| formula | method | result |
|---|---|---|
| Sb-for-Si substitution in layer 1 of a-Ti0.50Si0.50/Si interface sample 10 (site 2, NN: 2 Ti + 2 Si) | r²SCAN (VASP, unrelaxed) | segregation energy from the bulk -1.58 eV; shift of the electron barrier -0.253 eV |
| S for Si in plane 1 (site 1, with 1 Ti, 2 Ge and 2 Si as neighbours) at a contact of amorphous Ti0.50(Si,Ge)0.50 on Si0.5Ge0.5, wide sample 3 | PET-MAD (a learned potential, unrelaxed) | segregation energy from the bulk -1.16 eV |
| In-on-Si defect in atomic layer 3 (site 4, next to 4 Si atoms) of the Si/amorphous Ti0.62Si0.38 junction, sample 2 | PET-MAD (a learned potential, unrelaxed) | segregation energy from the bulk -0.541 eV |
| Ga-doped Si0.5Ge0.5/a-Ti0.50(Si,Ge)0.50 junction (wide sample 9, dopant on Si site 2 in plane 1, next to 1 Ti + 1 Ge + 3 Si) | r²SCAN (VASP, relaxed) | segregation energy from the bulk -0.522 eV; shift of the electron barrier 0.0466 eV; volume added by the dopant -0.478 Å³ |